[rev-vdW-DF2] clean Si(111)-2×2 with adatoms, band of the wag of SiH2 bonded to C and Si (mixed with the rock of CH3 bonded to Si; Si-C stretch of CH3 bonded to Si; one mode per cell) at the reacting site after the step SiH3CH3(g) → SiH2CH3* + H* (at an adatom and the nearest rest atom (bare Si and bare Si)), 1.5 nm² cell (remark: the product may have lower forms): harmonic vibrational frequency = 653 cm⁻¹
[r2SCAN+rVV10] α-cristobalite SiO2(101) with 4.9 single silanols per nm², band of the bend of CH bonded to two C (mixed with the C-C stretch of CH bonded to two C; the 3rd highest in wavenumber of 7 such; one mode per cell) at the reacting site after the step O-H* + SiPh(OMe)3 → O-SiPh(OMe)2* + MeOH, 1.6 nm² cell (remark: such values missed their lab check in r2SCAN+rVV10; the product may have lower forms): harmonic vibrational frequency = 1098 cm⁻¹